DFT results

KInS (space group Pnma) by DFT (PBEsol) => elastic-constant Debye temperature T_D 190.8 K
Ti3Ni3GeSi2 (space group P-62m) by DFT (PBEsol) (remark: without LO-TO splitting) => maximum zone-center phonon frequency (no LO-TO splitting) 425 1/cm
Nb2TaMo (space group Pmmm) by r2SCAN meta-GGA => K_0 204 GPa
ScInPbI6 (space group P312) by HSE06 hybrid DFT => lowest zone-center optical phonon frequency (negative if imaginary) 12.35 1/cm
NaAgAl2S4 (space group I-4), +2% isotropic strain within the (001) plane by CHGNet 0.3.0 (machine-learned potential) (remark: without LO-TO splitting) => maximum zone-center phonon frequency (no LO-TO splitting) 343 1/cm
Pd2AgSn (space group P4/mmm), lattice fixed to that of Au2AgSn by DFT (PBEsol) => N(E) within ~0.2 eV of E_F 0.423 states/eV per atom, ħω_p (directional average) 5.792 eV, unscreened plasma energy in the basal plane 6.413 eV, ħω_p,c 4.288 eV, directionally averaged resistivity–mean free path product 11.61 10⁻¹⁶ Ω m², in-plane ρ_0 × λ (⊥ c) 9.574 10⁻¹⁶ Ω m²
gamma′-tetranickel nitride by LAK => atomic volume 10.7 A^3/atom
ordered Zr2Se0.25S0.75 (space group Imm2) by r2SCAN meta-GGA => atomic volume 20.8 A^3/atom
Na2LiRhH6 (space group P-3m1) by DFT (PBEsol) => atomic volume 11.4 A^3/atom
Sr2NiAl (space group R3m) by HISS+SOC => calculated band-gap energy 0.00 eV
Ag2Cu2TiTe4 (space group I-42m) by WC (remark: doubtful: it includes the strain energy of another functional's geometry) => ΔE_f -0.21 eV per atom
MgS2 (space group Pa-3), -2% isotropic strain within the (001) plane by DFT (PBEsol) => energy relative to the unstrained structure 6.874 meV/atom, average in-plane stress (tensile positive) -3.029 GPa
Ba2Cu3O5 (space group Cmmm) by vdW-DF-cx => N(E) within ~0.2 eV of E_F 0.344 states/eV per atom
SrAgPt2Sn (space group I-4m2) by HSE06 hybrid DFT (remark: doubtful: it includes the strain energy of another functional's geometry) => ΔE_f -0.61 eV per atom
CuAg2C3N3Se2S (space group Cm) by DFT (PBEsol) => average ε_∞ 4.284, static refractive index n(0) averaged over directions 2.070
gallium sesquiselenide (space group I41md) by DD-RSH-CAM => calculated E_g (direct) 3.308 eV; vs measured: Ga2Se3 (α, sphalerite, F-43m): smallest direct gap 2.1 eV
V4Nb (space group R-3m) by r2SCAN meta-GGA (remark: doubtful) => ħω_p,c 6.101 eV
V5Ge (space group Cmmm), P = 5 GPa by r2SCAN meta-GGA => calculated band-gap energy 0.00 eV
elemental lead (space group Fm-3m) by LAK => N(E) within ~0.4 eV of E_F 0.526 states/eV per atom, G_Hill 8.53 GPa, E_VRH 23.50 GPa, c11 38.45 GPa, c12 28.40 GPa, c44 12.17 GPa; vs measured: shear modulus 5.59 GPa (cast), Young's modulus 15.9 GPa (293 K), C11 49.5 GPa (fcc, single crystal, 298 K), C12 42.3 GPa (single crystal), C44 14.8 GPa (fcc, 300 K)
Hf2VN3 (space group Immm) by DFT (PBEsol) (remark: without LO-TO splitting) => maximum zone-center phonon frequency (no LO-TO splitting) 576 1/cm
Zr4BN3 (space group Pm-3m) by SCAN => calculated band-gap energy 0.00 eV
ordered Sn0.2Ge0.8 (space group Imma) by DFT (PBEsol) => lowest zone-center optical phonon frequency (negative if imaginary) 46.48 1/cm
Y3In (space group P4/mmm) by r2SCAN meta-GGA => theoretical density 5.225 g cm⁻³, nearest-neighbor distance averaged over all atoms 3.357 Å, lattice parameter a 3.606 Å, cell parameter along the c axis 9.322 Å, average nearest-neighbor distance at the 8-coordinate In site 3.273 Å
Ca3Sn2Cu2As4 (space group P-3m1) by PET-OMAD-S (machine-learned potential) => G_Hill 30.76 GPa, E_VRH 75.68 GPa, c11 113.6 GPa, c12 37.03 GPa, c13 21.49 GPa, c33 59.47 GPa